First-principles data

LDA (VWN) predicts that B2 CoFe (at 3 GPa) has a magnetization M of 2.18 μB/atom. Experimentally, CoFe (Pm-3m) at ambient pressure has a saturation moment per atom of 2.4 μB (nearly complete atomic order).
PBE gives La4PdNiO8 (C2/m, monoclinic) (at 3 GPa) (remark: not the ground state) a magnetization M of 0.09 μB/atom.
PBE+U gives Ba2HfMnO6 (P4/mmm, tetragonal) a magnetization M of 0.00 μB/atom.
PBEsol predicts that MnP-type FeAs (-3% biaxial strain in the (001) plane) has a magnetization M of 0.00 μB/atom.
PBE gives MnTe (P6_3/mmc, hexagonal) (at 3 GPa) a magnetization M of 0.00 μB/atom.
PBE+U gives GaCrO3 (R3c, rhombohedral) (on the lattice of InCrO3) a magnetization M of 0.60 μB/atom.
vdW-DF predicts that AlCo2Ni (P2_1/m, monoclinic) (on the lattice of IrCo2Ni) has a magnetization M of 0.69 μB/atom.
LDA gives CoNi2RhAl4 (P4/mmm, tetragonal) a magnetization M of 0.04 μB/atom.